{"compound": "ZrRhGe", "space_group": "Pnma", "system": "(001) surface", "method": "r2SCAN+rVV10", "surface energy σ [J/m2]": 2.37}
{"compound": "ThPd3Se4", "space_group": "Pm-3n", "system": "(1 1 0) surface plane, another cut", "method": "r2SCAN+rVV10", "surface energy σ [J/m2]": 0.84}
{"compound": "Sn5Nb2", "space_group": "P4/mbm", "system": "(1 0 0) surface plane, another cut", "method": "r2SCAN+rVV10", "remark": "perhaps lowered by a distortion", "surface energy σ [J/m2]": 0.55}
{"compound": "Ga3Hf2", "space_group": "Fdd2", "system": "(1 0 0) surface plane", "method": "DFT (r2SCAN)", "surface energy σ [J/m2]": 1.66}
{"compound": "TlPtBa", "space_group": "P4/nmm", "system": "(2 1 1) surface plane", "method": "DFT (r2SCAN)", "remark": "perhaps lowered by a distortion", "surface energy σ [J/m2]": 0.46}
{"compound": "Li2BaI4", "space_group": "Pnma", "system": "(100) surface", "method": "r2SCAN+rVV10", "surface energy σ [J/m2]": 0.25}
{"compound": "Pt2TiSc", "space_group": "Fm-3m", "system": "(1 1 0) surface plane", "method": "r2SCAN+rVV10", "surface energy σ [J/m2]": 1.46}
{"compound": "AlSrSi", "space_group": "P-6m2", "system": "(10-12) surface plane", "method": "r2SCAN+rVV10", "surface energy σ [J/m2]": 1.07}
{"compound": "antifluorite Li2Se", "space_group": "Fm-3m", "system": "(3 3 1) surface plane", "method": "r2SCAN+rVV10", "surface energy σ [J/m2]": 0.54}
{"compound": "BaAg2Al2", "space_group": "I4/mmm", "system": "(114) surface", "method": "DFT-PBE", "surface energy σ [J/m2]": 0.71}
{"compound": "CaBe2P2", "space_group": "P-3m1", "system": "(01-11) surface", "method": "r2SCAN+rVV10", "surface energy σ [J/m2]": 0.68}
{"compound": "Heusler AlZrPd2", "system": "(1 0 0) surface plane", "method": "DFT (r2SCAN)", "surface energy σ [J/m2]": 1.88}
{"compound": "Ca2O3H2", "space_group": "P-3m1", "system": "(0001) surface plane", "method": "r2SCAN+rVV10", "surface energy σ [J/m2]": 0.18}
{"compound": "SnPd3H", "space_group": "Pm-3m", "system": "(2 2 1) surface plane", "method": "r2SCAN+rVV10", "surface energy σ [J/m2]": 1.24}
{"compound": "Sn2Pt2Ac", "space_group": "I4/mmm", "system": "(2 1 3) surface plane", "method": "DFT (r2SCAN)", "surface energy σ [J/m2]": 0.95}
{"compound": "LiAs4O6I", "space_group": "P6/mmm", "system": "(0001) surface", "method": "r2SCAN+rVV10", "surface energy σ [J/m2]": 0.12}
{"compound": "RuPa", "space_group": "Pm-3m", "system": "(1 1 0) surface plane", "method": "DFT-PBE", "remark": "perhaps lowered by a distortion", "surface energy σ [J/m2]": 1.04}
{"compound": "AcSe", "space_group": "Fm-3m", "system": "(100) surface", "method": "DFT-PBE", "surface energy σ [J/m2]": 0.45}
{"compound": "SnTi2PbO6", "space_group": "R-3", "system": "(0001) surface plane", "method": "r2SCAN+rVV10", "surface energy σ [J/m2]": 0.13}
{"compound": "hcp Rh", "space_group": "P63/mmc", "system": "(0001) surface plane", "method": "DFT-PBE", "surface energy σ [J/m2]": 1.98}
{"compound": "LiMgPdSb", "space_group": "F-43m", "system": "(111) surface", "method": "r2SCAN+rVV10", "surface energy σ [J/m2]": 0.76}
{"compound": "LaHTe", "space_group": "P63/mmc", "system": "(10-12) surface plane", "method": "r2SCAN+rVV10", "surface energy σ [J/m2]": 0.90}
{"compound": "PtLiNaSb", "space_group": "F-43m", "system": "(1 1 0) surface plane", "method": "r2SCAN+rVV10", "surface energy σ [J/m2]": 0.57}
{"compound": "HgZr2H2", "space_group": "I4/mmm", "system": "(1 0 2) surface plane", "method": "r2SCAN+rVV10", "surface energy σ [J/m2]": 1.80}
{"compound": "Ba5Si3", "space_group": "I4/mcm", "system": "(103) surface", "method": "DFT-PBE", "surface energy σ [J/m2]": 0.48}
{"compound": "AgPt6Mg", "space_group": "Fm-3m", "system": "(1 1 0) surface plane", "method": "DFT-PBE", "surface energy σ [J/m2]": 1.49}
{"compound": "HfNF", "space_group": "R-3m", "system": "(0001) surface", "method": "DFT (r2SCAN)", "surface energy σ [J/m2]": 0.47}
{"compound": "KHf8Os6Au4", "space_group": "P4/mmm", "system": "(001) surface", "method": "DFT (r2SCAN)", "surface energy σ [J/m2]": 0.35}
{"compound": "NaBaHTe", "space_group": "P-6m2", "system": "(11-20) surface", "method": "r2SCAN+rVV10", "surface energy σ [J/m2]": 0.45}
{"compound": "LaMgGa", "space_group": "P-62m", "system": "(11-20) surface", "method": "r2SCAN+rVV10", "surface energy σ [J/m2]": 1.17}
{"compound": "NiSrGe", "space_group": "Pnma", "system": "(1 0 1) surface plane, no spin", "method": "DFT (r2SCAN)", "surface energy σ [J/m2]": 0.77}
{"compound": "heazlewoodite (Ni3S2)", "system": "(11-23) surface plane, no spin", "method": "DFT-PBE", "surface energy σ [J/m2]": 0.75}